Task: estimate the rVV10 result for TaMo4 (R-3m, No. 166).
Answer: N(E) within ~0.2 eV of E_F 0.479 states/eV per atom

Task: estimate the hybrid DFT (HSE06) result for IrPt (Pm-3m, No. 221).
Answer: computed energy band gap 0.00 eV